r2SCAN+SOC gives La4Ni2Zn2BC [No. 139] (remark: doubtful: the cell and its end members may not have kept one structure) an energy of mixing ΔE_mix (reference states: La2NiZnC and La2NiZnB, both in space group P4/mmm) of -10.52 meV per atom.